Computed values

- cubic Y2O3 [Ia-3], interstitial O, charge -1, spin 1/2, about C1 symmetry, nucleus: Y with 7 O at 2.25 to 2.46 Å, 2.46 Å from the atom with the most spin: PBEsol on HSE06 geometries (remark: this charge is never the stable one; the isotropic part lacks core polarization) A_iso(⁸⁹Y) 1.50 MHz, Y-89 axial HFCC b (A∥ = a_iso + 2b) -1.34 MHz